{"compound": "Ag2 Ca1 S4 W1", "space_group": "Imma", "method": "r2SCAN", "magnetic moment [μ_B/atom]": 0.00}